tetragonal Cs2TlB3F12 [No. 115]
functional: GGA-PBE
magnetization M: 0.00 μB per atom

orthorhombic NbO2Cl (niobium dioxide chloride) [No. 63]
functional: r²SCAN+rVV10
magnetization M: 0.00 μB per atom

K2CN2 [I4/mmm]
functional: r²SCAN
magnetization M: 0.00 μB per atom

hexagonal Al3CuHf2 [No. 194]
functional: r²SCAN
maximum local magnetic moment: 0.35 μ_B
magnetization: 0.14 T
absolute spin polarisation at the Fermi level: 12 %
energy advantage of parallel spin alignment over the best alternative arrangement: 11 meV per magnetic atom